Calculated properties

AlZnGeN3 (space group Pna2_1) was studied in r2SCAN meta-GGA, where its crystallographic density Dx equals 5.19 g/cm^3, its formation energy with respect to competing phases equals 4 meV per atom and its crystal binding energy relative to isolated atoms equals 4.65 eV atom⁻¹.